- monolayer MoS2 with 1.4 H per nm² added, recoil ejection of SH from the surface, kick along the outward normal to the group SH as a whole, which has 3 S-Mo bonds to the surface and whose S lies 1.06 Å below the highest atom, 1.40 nm² cell at 0 K, one trajectory after a recoil of 3.371 eV: r²SCAN molecular dynamics max. SH restoring force 2.20 eV/Å, outward normal displacement Δz of SH at the force maximum 0.570 Å, SH desorption angle, measured from the normal as it comes clear 16 °, E_trans,∥(SH) on clearing the surface 0.02 eV, rotational and vibrational kinetic energy of SH on leaving the surface 0.09 eV, instantaneous kinetic energy of the substrate atoms as the SH breaks clear 0.39 eV